Computed values

With DFT (PBEsol), we obtain for a neutral Ca vacancy (site 2 of 2) in LiCa2AgCl6 (R3) (30-atom cell) a largest spin moment on one atom of 0.316 μB.

Calculations on a (010)-oriented barium cobaltate surface (Cmcm) (9.6 Å thick layer) with r2SCAN+rVV10 yield a largest spin moment on one atom of 2.015 μB.

Calculations on a (11-20)-oriented NdCsS<sub>2</sub> surface (R-3m) (4.2 Å thick layer) with r2SCAN+SOC yield a largest spin moment on one atom of 2.678 μB and a largest orbital moment on one atom, in size of 0.515 μB.

With DFT (PBEsol), we obtain for the (010) surface of Rb4IrO4 (C2/m) (12.9 Å film) (remark: doubtful: two programs disagree under PBEsol) a largest spin moment on one atom of 1.201 μB.

Calculations on VInBaF<sub>6</sub> (P3m1) with HLE17 yield a largest spin moment on one atom of 2.012 μB.

With DFT (PBEsol), we obtain for SrReF6 (R-3) a largest spin moment on one atom of 2.349 μB.

Calculations on CoI<sub>2</sub>O<sub>6</sub> (P2<sub>1</sub>) with DFT (r2SCAN) yield a largest spin moment on one atom of 2.632 μB.

With DFT (PBEsol), we obtain for the (101) surface of MnPt4Ni5 (P4/m) (9.2 Å film) (remark: doubtful: the result may have an error that comes from the set-up or the analysis) a largest spin moment on one atom of 3.449 μB.

With DFT (r2SCAN), we obtain for neutral Mn<sub>Sn</sub> in Sn<sub>2</sub>MnZr<sub>6</sub> (P-62m) (27-atom supercell) a largest spin moment on one atom of 4.122 μB.

Calculations on a (110)-oriented AlRuCrHf surface (F-43m) (6.6 Å thick layer) with DFT (PBEsol) yield a largest spin moment on one atom of 3.150 μB.

Calculations on murdochite-type MnMg<sub>6</sub>O<sub>8</sub> with r2SCAN+SOC yield a largest spin moment on one atom of 2.841 μB and a largest orbital moment on one atom, in size of 0.014 μB.

Calculations on a (001)-oriented TaTiO<sub>4</sub> surface (P2<sub>1</sub>/c) (10.1 Å thick layer) with hybrid DFT (HSE06) yield a largest spin moment on one atom of 0.721 μB.

With DFT-LDA, we obtain for Cu<sub>2</sub>ScO<sub>4</sub> (C2/c) a largest spin moment on one atom of 0.001 μB.

With HSE06+D3(BJ), we obtain for an ultrathin sheet of VSCl (C2/m) (1 monolayer) a largest spin moment on one atom of 1.895 μB.

With hybrid DFT (HSE06), we obtain for the (110) surface of CrGeO4 (I41md) (4.4 Å film) a largest spin moment on one atom of 1.748 μB.

With hybrid DFT (HSE06), we obtain for a (100)-oriented BiCuTlCl<sub>6</sub> surface (C2) (3.5 Å thick layer) a largest spin moment on one atom of 0.642 μB.

Calculations on Mo substituting for V (site 1 of 2) in LiPVO4F (P-1) (25% Mo) with DFT (PBEsol) (remark: doubtful: differences from other cells or methods may come from unequal k-meshes, smearings or other settings) yield a largest spin moment on one atom of 1.750 μB.

With hybrid DFT (HSE06), we obtain for Sb<sub>Se</sub> in CdY<sub>2</sub>Se<sub>4</sub> (I4<sub>1</sub>/amd) (site fraction 1/16) a largest spin moment on one atom of 0.363 μB and a calculated gap between filled and empty levels of 0.000 eV.

With r2SCAN+D3(BJ), we obtain for neutral Va<sub>Y</sub> (9-fold site) in Y<sub>2</sub>I<sub>3</sub> (C2/m) (30-atom supercell) a largest spin moment on one atom of 0.550 μB.

Calculations on RuBa<sub>3</sub>NaO<sub>6</sub> (R-3c) with AK13 (remark: not the ground state) yield a largest spin moment on one atom of 2.091 μB.

Calculations on CrAg<sub>2</sub>O<sub>2</sub> (P-3m1) with HSE12s yield a largest spin moment on one atom of 2.588 μB.

Calculations on CrCoNi2S4 (P-42m) with hybrid DFT (HSE06) (remark: doubtful) yield a largest spin moment on one atom of 2.253 μB.

Calculations on the (100) surface of UPb2 (Cmmm) (9.0 Å film) with DFT (PBEsol) (remark: doubtful: the result may have an error that comes from the set-up or the analysis) yield a largest spin moment on one atom of 1.005 μB.

With optPBE-vdW, we obtain for a (11-20)-oriented CrMgRbBr<sub>6</sub> surface (P312) (13.3 Å thick layer) a largest spin moment on one atom of 2.909 μB.

With HLE17, we obtain for VSc<sub>2</sub>O<sub>5</sub> (I-4) a largest spin moment on one atom of 1.318 μB.

Calculations on P substituting for O (3-fold site) in Bi12SnO20 (I23) (1 in 20) with DFT (r2SCAN) (remark: doubtful) yield a largest spin moment on one atom of 0.577 μB.

Calculations on a (10-11)-oriented Mn<sub>2</sub>SrF<sub>6</sub> surface (P-31m) (3.5 Å thick layer) with HISS (remark: doubtful: the result may have an error that comes from the set-up or the analysis) yield a largest spin moment on one atom of 4.374 μB.

Calculations on neutral Va<sub>Pd</sub> in PdNaKS<sub>2</sub> (Cmc2<sub>1</sub>) (50-atom supercell) with r2SCAN+D3(BJ) yield a largest spin moment on one atom of 0.240 μB.

Calculations on Ti3VTe6 (R-3) with hybrid DFT (HSE06) (remark: doubtful) yield a largest spin moment on one atom of 2.369 μB.

Calculations on CrAu12In3 (P4/mmm) with hybrid DFT (HSE06) yield a largest spin moment on one atom of 4.121 μB.

Calculations on an ultrathin sheet of NiMn<sub>2</sub>O<sub>8</sub> with r2SCAN+rVV10 yield a largest spin moment on one atom of 1.491 μB.

Calculations on CrRb<sub>2</sub>F<sub>5</sub> (P4/mmm) with DFT (r2SCAN) yield a largest spin moment on one atom of 2.522 μB.